Computed values

DD-r2SCAN run on cubic zinc sulphide, Cu substituting for Zn, total magnetic moment 1 μB for q = 0 and 0 μB for q = -1 (remark: the carrier changes its orbital on the way; such barriers missed their lab check, and real ones can be far lower) finished: Marcus hole-capture barrier, q = -1 = 1.08 eV
RPBE//rev-vdW-DF2 run on MoF5 adsorbed on Si-terminated Mo3Si(110) precovered with 14.8 H per nm², 1.35 nm² cell (remark: the same calculation in rev-vdW-DF2 missed its lab check on clean surfaces; the layer rearranges into a higher form than its reference, and a lower one may exist; it may split as it lands) finished: chemisorption or physisorption energy (negative if bound) = -1.16 eV
optB88-vdW//rev-vdW-DF2 run on the reaction Mo(NH2)(PF3)5* → Mo(PF3)5* + NH2* on Mo/N-terminated β-Mo2N(001) (remark: the same calculation in rev-vdW-DF2 missed its lab check; further bonds break past the saddle) finished: activation energy (Ea) relative to the adsorbed reactant state = 0.55 eV
HSE06 run on Mg1 Se4 Zn3 [P-43m], P in an interstitial position, ordered alloy (remark: a lower state may be missing; this method missed its lab check) finished: lowest stable charge state = -1 e
r2SCAN on HSE06 geometries run on rutile tin dioxide, Tc substituting for Sn, charge +2, spin 1/2, about D2h symmetry, nucleus: O with 3 Sn at 2.04 to 2.10 Å, 3.78 Å from the atom with the most spin, mean of 4 alike (remark: in a test radical the isotropic part was over 25% off the all-electron value) finished: isotropic hyperfine parameter a for ¹⁷O = -8.22 MHz, ¹⁷O dipolar hyperfine coupling T (A∥ = a_iso + 2T) = -2.10 MHz
HSE06-D3(BJ)//r2SCAN+rVV10 run on α-cristobalite SiO2(101) with 4.9 single silanols per nm², etch step (*CH2)2(*O)SiF + H(g) → (*CH2)2SiF• + *OH (H• breaking the Si-O back bond, from the O side; CH2 in place of two of the site's O neighbours), 1.63 nm² cell (remark: this method missed its lab check on barriers; a lower path may exist; semilocal DFT tends to lower or remove radicals' barriers) finished: forward barrier from the adsorbed state = 1.84 eV, transition-state energy minus the sum of the isolated reactant energies = 1.79 eV, reverse activation barrier = 0.64 eV
r2SCAN+rVV10//rev-vdW-DF2 run on reaction Cu(P(CH3)3)(acac)(g) + 3/2 [Al(N(CH3)2)3]2(g) → CuAl2(s) + Al(N(CH3)2)2(acac)(g) + P(CH3)3(g) + 7/2 HN(CH3)2(g) + 7/2 CH3NCH2(g), acac: acetylacetonate (remark: this method missed its lab check, putting depositions too far uphill) finished: reaction energy (electronic) = 6.63 eV, reaction free energy ΔG(T = 200 °C, pi = 1 bar for each gas) = 0.92 eV, reaction free energy ΔG(T = 300 °C, pi = 1 bar for each gas) = -0.17 eV, reaction free energy ΔG(T = 400 °C, pi = 1 bar for each gas) = -1.25 eV
PBEsol on HSE06 geometries run on zinc blende gallium arsenide [F-43m], Pt substituting for Ga, charge 0, spin 3/2, about Td symmetry, nucleus: As with 4 Ga at 2.45 to 2.46 Å, 10.12 Å from the atom with the most spin, mean of 12 alike (remark: the ground state is unsure) finished: quadrupole coupling constant e²qQ/h of ⁷⁵As = 1.21 MHz, integrated spin magnetization in the atom's Voronoi volume = 0.011 electrons
PBEsol on HSE06 geometries run on 4H-silicon carbide [P6_3mc], Ir in an interstitial position, 4H polytype, charge +2, spin 1/2, about Cs symmetry, nucleus: Si with 4 C at 1.86 to 1.88 Å, 4.03 Å from the atom with the most spin (remark: this charge is never the stable one; sensitive to the k-mesh) finished: integrated spin magnetization in the atom's Voronoi volume = 0.036 electrons
r²SCAN run on Pmc2₁ MgZnO2 with an Hf-for-Mg substitution level of 3.12% (6.6×10²⁰ cm⁻³), neutral dopants arranged periodically in an ordered alloy, fixed undoped r2SCAN cell, without spin-orbit interaction (remark: the same calculation in HSE06 missed its lab check) finished: calculated dopant-induced band-gap change ΔEg between host-derived band edges = -0.081 eV
ωB97M-V/SMD//B3LYP-D4 with no outer waters run on [Pd(C3H4N2)2(H2O)2]²⁺ dissolved in water, square planar, singlet, ligand bound by 2 ring N, protonated at ring N ×2; ligand, in any protonation state: pyrazole finished: orbital energy of the HOMO = -9.969 eV, LUMO energy (may be a diffuse state) = -0.442 eV, ΔE_solv (continuum model) = -788.3 kJ/mol, molecular dipole moment referenced to the center of mass = 7.73 D
r²SCAN run on AlAs [F-43m], Zn on Al's site at the Al core of the 90° Shockley partial, Burgers vector 1/6⟨112⟩, line along ⟨110⟩, glide plane (111), core structure: glide set, with the double-period reconstruction, one defect per 16.1 Å of line (remark: this method missed its lab check in Si; includes the potential of a charged line, which depends on the cell) finished: dislocation binding energy for a Fermi level 0.78 eV above the valence band maximum, positive if attractive = 0.94 eV, dislocation binding energy for a Fermi level 1.29 eV above the valence band maximum, positive if attractive = -0.08 eV
LAK on r2SCAN geometries run on a-In-Ga-O (cation ratio In:Ga = 1:5), O atom (bonded to 1 In and 3 Ga at 1.98 to 2.28 Å), quenched, defect-free, sample ID 7 (remark: such values missed their lab check; a learned potential made the glass) finished: ¹⁷O quadrupole coupling constant (C_Q) = -2.27 MHz
r2SCAN on HSE06 geometries run on wurtzite aluminum nitride, defect pair of Zn substituting for Al and Ti substituting for Al, charge +1, spin 1/2, about Cs symmetry, nucleus: Al with 4 N at 1.87 to 1.91 Å, 1.91 Å from the atom with the most spin finished: e²qQ/h of ²⁷Al = 4.25 MHz, integrated spin magnetization in the atom's Voronoi volume = -0.001 electrons
r2SCAN ΔSCF on r2SCAN+rVV10 geometries run on amorphous HfO2 with 6.7 OH per nm², F atom (bonded to Si, and to Hf of the surface) of intact adsorbed SiMe3F, coverage 0.84 per nm² (remark: its lab check passed, but had no case like this; one small patch, and a learned potential made the glass) finished: F 1s core ionization energy (relative to the vacuum level of the surface with no adsorbate, calibrated using one experimental peak) = 691.60 eV
r2SCAN+rVV10 run on single N atom on free-standing nanoporous graphene (one hexagon of six C atoms removed, 6 pore-edge atoms substituted by O) (remark: bonds of the sheet break open; only between two bound sites, not for getting free; leaving the opening costs more) finished: ΔZPE (transition state minus adsorbed state) for passage through the sheet = -0.02 eV
r2SCAN+rVV10//rev-vdW-DF2 run on TiF4 adsorbed on Al-terminated Al3Ti(110) precovered with 17.1 Al per nm², 1.4 nm² cell (remark: the same calculation in rev-vdW-DF2 missed its lab check on clean surfaces) finished: chemisorption or physisorption energy (negative if bound) = -0.76 eV
HSE06 (partly with r2SCAN force constants) + T-matrix and Boltzmann transport run on β-Si3N4 [P63/m], Se on N's site, 2c (on the threefold axis) N site, charge -1, no free-carrier scattering, 1e20 defects/cm³ (remark: the same calculation in r2SCAN missed its lab check on dopants that give free carriers; this method makes the pure crystal's conductivity far too high) finished: average mass-only phonon-defect scattering rate at 2 THz = 0.84 ns⁻¹, average mass-only phonon-defect scattering rate at 3 THz = 7.3 ns⁻¹, average mass-only phonon-defect scattering rate at 4 THz = 29 ns⁻¹, average mass-only phonon-defect scattering rate at 6 THz = 130 ns⁻¹, average mass-only phonon-defect scattering rate at 8 THz = 73 ns⁻¹, average mass-only phonon-defect scattering rate at 12 THz = 48 ns⁻¹
RPBE run on volume diffusion of boron in copper (remark: the same calculation in r2SCAN missed its lab check) finished: E_mig (interstitial B) = 0.88 eV
r2SCAN molecular dynamics run on tungsten diselenide (WSe2), primary knock-on tungsten atom, 2H polytype, 6 Se bonds, 150-atom cell, 0 K, lattice relaxed with r2SCAN+rVV10, recoil direction [-1 0.52 0.48 0.11], 36° from a bond, straight path passing 0.9 Å from the W atom 3.2 Å ahead finished: highest kinetic energy reached by any atom except the primary knock-on atom after a recoil of 6.91 eV = 1.6 eV, highest kinetic energy reached by any atom except the primary knock-on atom after a recoil of 11.9 eV = 2.8 eV, highest kinetic energy reached by any atom except the primary knock-on atom after a recoil of 17.2 eV = 4.1 eV, highest kinetic energy reached by any atom except the primary knock-on atom after a recoil of 20.6 eV = 4.9 eV, highest kinetic energy reached by any atom except the primary knock-on atom after a recoil of 24.8 eV = 6.8 eV, highest kinetic energy reached by any atom except the primary knock-on atom after a recoil of 29.7 eV = 9.2 eV
r2SCAN+rVV10 run on Rh adatom on Au(100) (remark: the adatom is metastable, as it's lower once it enters or rearranges the surface; functionals disagree on its spin) finished: adatom–surface-atom exchange energy = -0.555 eV
ωB97X-D3(BJ) run on gas-phase conversion of ScCl2I to ScClI2 via protonolysis by HI with release of HCl finished: new Sc–I bond length in the first product = 2.61 Å, BO_Mayer(Sc–I) of the new bond in product 1 = 1.18, Sc Hirshfeld charge (first product) = 0.54 e, distance between the newly bonded H and Cl atoms in the second product = 1.28 Å, Mayer bond order of the second product's new hydrogen–chlorine bond = 0.99
ωB97X-D3(BJ) run on gas-phase conversion of SiClF2CH3 to SiClF3 via protonolysis by HF with release of CH4 finished: activation entropy at 298 K and 1 bar relative to the separated reactants on the singlet surface = -150.1 J/(mol K), change in zero-point energy on going from the free reactants to the singlet transition state = -0.4 kJ/mol
r2SCAN+rVV10 run on anatase TiO2 co-doped with 1 Zn and 2 Ta on Ti sites per 16 formula units, space group P-4m2, lowest-energy configuration sampled, fully relaxed at zero pressure (remark: not checked against measurements) finished: O weight at the valence band maximum (VBM) = 0.68, Zn weight at the valence band maximum (VBM) = 0.23, Ta weight at the valence band maximum (VBM) = 0.06, proportion of the conduction band edge derived from titanium states = 0.97